{"compound": "O vacancy in the interfacial region of orthorhombic HfO2(100) on amorphous SiO2", "system": "2-coordinated site (all Si) in amorphous SiO2, 2.1 Å away from interface 2", "method": "r²SCAN", "remark": "one site in one model; not converged with the cell's size; the same calculation in HSE06 missed its lab check", "transition level above valence band of orthorhombic HfO2 (+2/0) [eV]": 0.71}